Simulation summary

Al₇BN₈ [Cm], Cd-on-Al substitution, an ordered alloy, on the 4b site with 4 N neighbours at a mean 1.90 Å | DD-RSH-CAM (remark: this charge state isn't settled) | shortest Cd–N bond length, q = +3 2.03 Å | off-centre displacement of the Cd atom at charge +3 0.35 Å | shortest Cd–N bond length, q = +2 2.05 Å | off-centre displacement of the Cd atom at charge +2 0.39 Å | shortest Cd–N bond length, q = -1 2.13 Å | off-centre displacement of the Cd atom at charge -1 0.06 Å
ScAl₇N₈ [Cm], Cd-on-Al substitution, an ordered alloy, on the 2a site with 4 N neighbours at a mean 1.91 Å | DD-RSH-CAM (remark: this charge state isn't settled) | shortest Cd–N bond length, q = +1 2.15 Å | off-centre displacement of the Cd atom at charge +1 0.16 Å